When AlCo₃Zr₂ in R3̄m is calculated with MS-B86bl, the formation enthalpy is -0.42 eV atom⁻¹.
We ran DFT-LDA on ordered K₀.₂Na₀.₈I in R3̄m and found that its formation enthalpy is -1.63 eV atom⁻¹.
We ran r2SCAN meta-GGA on K2SnH6 in P-3m1 and found that its formation enthalpy is -0.06 eV atom⁻¹.
We ran DFT (PBEsol) on CuN₂S₂Y₃ in P4̄m2 and found that its formation enthalpy is -1.35 eV atom⁻¹.
We ran TM on Ca₂CdNSn in P4/mmm and found that its formation enthalpy is -0.54 eV atom⁻¹.
When Cs₂I₆KLa in Fm3̄m is calculated with r2SCAN meta-GGA, the formation enthalpy is -1.90 eV atom⁻¹.
When Al3PAs2 in P3m1 is calculated with LAK, the formation enthalpy is -0.62 eV atom⁻¹.
We ran r²SCAN+rVV10 on GeS₄Sb₄Si₃ in I4̄2m and found that its formation enthalpy is 0.21 eV atom⁻¹.
We ran optB86b-vdW on Y4Hf3ZrSb4 in C2/m (remark: doubtful: it includes the strain energy of another functional's geometry) and found that its formation enthalpy is -0.78 eV atom⁻¹.
When InGaTe3 in Cmc21 is calculated with PET-OMat-S+D3(BJ) (machine-learned potential), the formation enthalpy is -0.24 eV atom⁻¹.
We ran LAK on LaMg in Imma (remark: doubtful: it includes the strain energy of another functional's geometry) and found that its formation enthalpy is -0.11 eV atom⁻¹. In the lab, LaMg (Pm-3m) shows a formation enthalpy of -24.3 kJ/mol (298 K).
When CHf₃N₃Ti in Pmmm is calculated with MACE-MPA-0 (machine-learned potential), the formation enthalpy is -1.64 eV atom⁻¹.
We ran RPA@r²SCAN on HfS₃SeSn in Cm and found that its formation enthalpy is -1.17 eV atom⁻¹.
We ran r²SCAN+SOC on IrPt3Rh4 in R-3m and found that its formation enthalpy is 0.01 eV atom⁻¹.
We ran HSE06 hybrid DFT on CuHfZn in Immm (remark: doubtful: it includes the strain energy of another functional's geometry) and found that its formation enthalpy is -0.11 eV atom⁻¹.
When As₃Be₃H₃MgZn₂ in R3 is calculated with HSE06 hybrid DFT, the formation enthalpy is -0.02 eV atom⁻¹.
We ran MACE-MPA-0 (machine-learned potential) on C₄NbSi₃ in P3m1 and found that its formation enthalpy is -0.11 eV atom⁻¹.
We ran RPA@r²SCAN on AgAsY in P6̄m2 and found that its formation enthalpy is -0.75 eV atom⁻¹.
When Ca₂CsKP₂ in P4mm is calculated with SCAN (remark: doubtful: it includes the strain energy of another functional's geometry), the formation enthalpy is -0.95 eV atom⁻¹.
When ordered ScTe₀.₅Se₀.₅ in P6̄m2 is calculated with r2SCAN meta-GGA, the formation enthalpy is -1.56 eV atom⁻¹.
We ran optPBE-vdW on CGe₂ in I4₁/amd and found that its formation enthalpy is 0.59 eV atom⁻¹.
When Mg2RhAl2In in C2/m is calculated with DFT (PBEsol), the formation enthalpy is -0.31 eV atom⁻¹.
We ran DFT (PBEsol) on B₄MgY in P6/mmm (2/2 SL) and found that its formation enthalpy is -0.35 eV atom⁻¹.
We ran mBEEF on Au₂MgSn in Fm3̄m and found that its formation enthalpy is -0.40 eV atom⁻¹.